According to r2SCAN + SOC, mobile electrons in SnPdS3 in C2/m, monoclinic has a thermoelectric power at 300 K and a carrier density of 1e+18 cm⁻³ of -470 μV K⁻¹, a thermoelectric power at 300 K and a carrier density of 1e+19 cm⁻³ of -275 μV K⁻¹, a thermoelectric power at 300 K and a carrier density of 1e+20 cm⁻³ of -110 μV K⁻¹ and a thermoelectric power at 300 K and a carrier density of 1e+21 cm⁻³ of -44 μV K⁻¹.